## hieratite (potassium fluorosilicate)
DFT (r2SCAN) results
remark: doubtful
hole effective mass m_h* harmonically averaged over directions: 5.448 m_0

## antifluorite potassium telluride, (001) biaxial strain, ε = -2%
DFT (r2SCAN) results
remark: doubtful
hole effective mass m_h* harmonically averaged over directions: 4.780 m_0

## K3AuO (space group Pm-3m), -0.5% biaxial strain in the (001) plane
mBJ results
remark: doubtful
hole effective mass m_h* harmonically averaged over directions: 2.256 m_0

## MgSiS3 (space group R-3, No. 148)
DFT-PBEsol results
hole effective mass m_h* harmonically averaged over directions: 0.666 m_0
Hill shear modulus: 45.05 GPa
polycrystalline Young's modulus (Hill): 114.9 GPa
second-order elastic constant C11: 163.2 GPa
second-order elastic constant C12: 65.96 GPa